| compound | symmetry | system | theory | remark | result |
|---|---|---|---|---|---|
| InGa2Al3P3As3 | Cm | - | PET-OMAD-S+D3(BJ) (machine-learned potential) | - | enthalpy of formation -0.33 eV per atom |
| Sr2CuO4 | - | (001) film, about 12 Å thick (on the ordered crystal's own axes), with Ca for the outermost Sr | DFT (LDA) | doubtful | density of states within about 0.2 eV of the Fermi energy 0.677 states/eV per atom |
| monoclinic In2AlGaN4 | No. 6 | - | DFT (LDA) | - | crystallographic density Dx 6.237 g cm⁻³; average nearest-neighbour interatomic distance 1.958 Å; lattice parameter a 5.375 Å; length of lattice vector b 3.290 Å; lattice constant c 5.757 Å; lattice parameter β (conventional cell) 90.05 degrees |
| monoclinic Ta2W4C5N | No. 8 | - | PET-OMat-S (machine-learned potential) | - | shear sound speed (polycrystalline) 3.936 km/s; θD from elastic constants 586.6 K |